DFT results

C1 Mn1 Sc2 Zn1 (space group #123) by r²SCAN → nearest-neighbour bond length d(Mn–C) 1.95 Å, nearest-neighbour bond length d(Sc–C) 2.26 Å, nearest-neighbour bond length d(Sc–Zn) 2.98 Å
In1 Rh2 Ti1 (space group #225) by r²SCAN → nearest-neighbour bond length d(Rh–In) 2.72 Å, nearest-neighbour bond length d(Rh–Ti) 2.72 Å
As1 K1 O8 V2 (space group #12) by r²SCAN → nearest-neighbour bond length d(V–O) 1.61 Å, nearest-neighbour bond length d(As–O) 1.82 Å, nearest-neighbour bond length d(K–O) 2.81 Å
Y4Ni2InSi4 (space group C2/m) by r²SCAN → nearest-neighbour bond length d(Ni–Si) 2.31 Å, nearest-neighbour bond length d(In–Si) 2.86 Å, nearest-neighbour bond length d(Y–Si) 2.90 Å